Crystal	Symmetry	Method	Remark	Result	measured
CaLaLiS3	C2/m	r2SCAN	-	density 3.327 g/cm³; mean distance to the nearest neighbour 2.709 Å; lattice constant a 18.08 Å; lattice constant b 3.981 Å; lattice constant c 8.107 Å; β of the conventional cell 105.2 °	-
PdPtRuV	Pmmm	r2SCAN	-	density 13.41 g/cm³; mean distance to the nearest neighbour 2.665 Å; lattice constant a 3.740 Å; lattice constant b 3.799 Å; lattice constant c 3.952 Å; mean distance from the V site to its 12 nearest neighbours 2.709 Å	-
As4Br4SSe3	Cm	HSE06+D3	-	density 4.446 g/cm³; mean distance to the nearest neighbour 2.473 Å; lattice constant a 12.78 Å; lattice constant b 7.618 Å; lattice constant c 9.294 Å; β of the conventional cell 132.8 °	-
HfPt2S6Se2Zr	Cm	r2SCAN+D3(BJ)	-	density 6.522 g/cm³; mean distance to the nearest neighbour 2.489 Å; lattice constant a 23.38 Å; lattice constant b 3.632 Å; lattice constant c 6.290 Å; β of the conventional cell 105.6 °	-
Cu2CdSnSe2S2	Fmm2	r2SCAN	-	density 5.280 g/cm³; mean distance to the nearest neighbour 2.387 Å; lattice constant a 8.073 Å; lattice constant b 8.078 Å; lattice constant c 11.20 Å; mean distance from Se to its 4 nearest neighbours 2.519 Å	-
AcAlK2Se4	P2/m	r2SCAN	-	density 4.524 g/cm³; mean distance to the nearest neighbour 2.903 Å; lattice constant a 7.333 Å; lattice constant b 4.232 Å; lattice constant c 8.053 Å; β of the conventional cell 107.8 °	-
Au3GeSr2	R-3m	PBEsol	-	density 10.58 g/cm³; mean distance to the nearest neighbour 2.963 Å; lattice constant a 5.802 Å; lattice constant c 13.54 Å; mean distance from the Au site to its 12 nearest neighbours 3.102 Å	-
AgIn	P63/mmc	r2SCAN	-	density 8.139 g/cm³; mean distance to the nearest neighbour 2.840 Å; lattice constant a 4.315 Å; lattice constant c 5.635 Å; mean distance from the Ag site to its 8 nearest neighbours 2.851 Å	-
Cr2NiPdPt4	I4/mmm	r2SCAN	-	density 15.30 g/cm³; mean distance to the nearest neighbour 2.711 Å; lattice constant a 5.480 Å; lattice constant c 7.585 Å; mean distance from Ni to its 12 nearest neighbours 2.721 Å; mean distance from Pd to its 12 nearest neighbours 2.721 Å	-
CuV2	Fmmm	PBEsol	-	density 7.414 g/cm³; mean distance to the nearest neighbour 2.468 Å; lattice constant a 3.124 Å; lattice constant b 3.821 Å; lattice constant c 12.41 Å; mean distance from the Cu site to its 12 nearest neighbours 2.629 Å	-
Bi4CdGe2Zn	I-4	r2SCAN	-	density 7.243 g/cm³; mean distance to the nearest neighbour 2.762 Å; lattice constant a 6.469 Å; lattice constant c 12.70 Å; mean distance from the Bi site to its 4 nearest neighbours 2.785 Å	-
BeHMgSb	P3m1	r2SCAN	-	density 4.180 g/cm³; mean distance to the nearest neighbour 1.888 Å; lattice constant a 3.939 Å; lattice constant c 4.614 Å; mean distance from the Sb site to its 3 nearest neighbours 2.430 Å	-
ordered Zr0.5Ti1.5N	Amm2	r2SCAN	-	density 5.497 g/cm³; mean distance to the nearest neighbour 2.108 Å; lattice constant a 3.097 Å; lattice constant b 6.997 Å; lattice constant c 7.329 Å; mean distance from Zr to its 3 nearest neighbours 2.244 Å	-
AlAs2In5P4	P3m1	r2SCAN	-	density 4.710 g/cm³; mean distance to the nearest neighbour 2.528 Å; lattice constant a 4.170 Å; lattice constant c 20.48 Å; mean distance from the As site to its 4 nearest neighbours 2.604 Å	-
SbVZr	I4/mmm	r2SCAN	-	density 7.490 g/cm³; mean distance to the nearest neighbour 2.800 Å; lattice constant a 4.027 Å; lattice constant c 14.43 Å; mean distance from the Sb site to its 9 nearest neighbours 2.838 Å	-
ordered ZnS0.2Te0.8	R3m	r2SCAN	-	density 5.403 g/cm³; mean distance to the nearest neighbour 2.550 Å; lattice constant a 4.231 Å; lattice constant c 51.69 Å; mean distance from the Zn site to its 4 nearest neighbours 2.591 Å	-
GePb2S8Si	C2/m	r2SCAN	-	density 4.822 g/cm³; mean distance to the nearest neighbour 2.363 Å; lattice constant a 12.46 Å; lattice constant b 7.351 Å; lattice constant c 5.817 Å; β of the conventional cell 93.95 °	-
BaLi4P2	R-3m	r2SCAN	-	density 2.817 g/cm³; mean distance to the nearest neighbour 2.648 Å; lattice constant a 4.346 Å; lattice constant c 24.54 Å; mean distance from the P site to its 7 nearest neighbours 2.625 Å	-
HfTi2S3	P-62c	r2SCAN	-	density 6.526 g/cm³; mean distance to the nearest neighbour 2.515 Å; lattice constant a 5.753 Å; lattice constant c 6.577 Å; mean distance from Ti to its 6 nearest neighbours 2.520 Å; mean distance from Hf to its 6 nearest neighbours 2.537 Å	-
NbP	Pnma	PBEsol	-	density 6.481 g/cm³; mean distance to the nearest neighbour 2.482 Å; lattice constant a 5.967 Å; lattice constant b 3.298 Å; lattice constant c 6.451 Å; mean distance from the Nb site to its 6 nearest neighbours 2.563 Å	NbP (tetragonal, I41md): density = 6.5 g/cm³ (298 K)
AgAuO2	Cmcm	HSE06	-	density 8.676 g/cm³; mean distance to the nearest neighbour 2.115 Å; lattice constant a 3.822 Å; lattice constant b 11.42 Å; lattice constant c 5.908 Å; mean distance from the Ag site to its 6 nearest neighbours 2.577 Å	-
Rh2Cl2I3Br	P1	HSE06+D3	-	density 5.244 g/cm³; mean distance to the nearest neighbour 2.474 Å; lattice constant a 6.351 Å; lattice constant b 6.450 Å; lattice constant c 6.767 Å; mean distance from I to its 2 nearest neighbours 2.623 Å	-
MgAu2S4	I41/a	HSE06	-	density 6.730 g/cm³; mean distance to the nearest neighbour 2.387 Å; lattice constant a 6.714 Å; lattice constant c 11.96 Å; mean distance from S to its 2 nearest neighbours 2.356 Å	-
Mg2Cd2HgS5	Imm2	r2SCAN	-	density 4.324 g/cm³; mean distance to the nearest neighbour 2.479 Å; lattice constant a 4.114 Å; lattice constant b 20.54 Å; lattice constant c 5.765 Å; mean distance from the S site to its 4 nearest neighbours 2.512 Å	-
CaS3	Aea2	r2SCAN	-	density 2.526 g/cm³; mean distance to the nearest neighbour 2.275 Å; lattice constant a 6.722 Å; lattice constant b 7.790 Å; lattice constant c 6.843 Å; mean distance from the Ca site to its 9 nearest neighbours 3.044 Å	-
KScSe2	R-3m	r2SCAN	-	density 3.848 g/cm³; mean distance to the nearest neighbour 2.870 Å; lattice constant a 3.995 Å; lattice constant c 22.66 Å; mean distance from the Se site to its 3 nearest neighbours 2.741 Å	-
Cl3Mo	R-3c	HSE06	not the ground state	density 3.661 g/cm³; mean distance to the nearest neighbour 2.459 Å; lattice constant a 6.158 Å; lattice constant c 16.76 Å; mean distance from the Cl site to its 2 nearest neighbours 2.459 Å	Cl3Mo (phase not stated): density = 3.74 g/cm³
LaO12Sc2Y5	P1	HSE06	-	density 4.994 g/cm³; mean distance to the nearest neighbour 2.157 Å; lattice constant a 6.584 Å; lattice constant b 6.589 Å; lattice constant c 6.647 Å; mean distance from Y to its 6 nearest neighbours 2.286 Å	-
AlAs2GaIn3Sb3	Cm	r2SCAN	-	density 5.322 g/cm³; mean distance to the nearest neighbour 2.611 Å; lattice constant a 14.58 Å; lattice constant b 4.384 Å; lattice constant c 10.74 Å; β of the conventional cell 119.6 °	-
Ti4AuSnC2	P-6m2	r2SCAN	-	density 7.678 g/cm³; mean distance to the nearest neighbour 2.322 Å; lattice constant a 3.114 Å; lattice constant c 13.68 Å; mean distance from the Ti site to its 3 nearest neighbours 2.128 Å	-
AuC2Na	P4/mmm	HSE06	-	density 5.393 g/cm³; mean distance to the nearest neighbour 1.804 Å; lattice constant a 3.797 Å; lattice constant c 5.212 Å; mean distance from the Na site to its 8 nearest neighbours 2.755 Å	-
FI7O2Te2	P1	rVV10	-	density 4.515 g/cm³; mean distance to the nearest neighbour 2.490 Å; lattice constant a 7.885 Å; lattice constant c 8.203 Å; mean distance from the F site to its first shell of neighbours 1.949 Å	-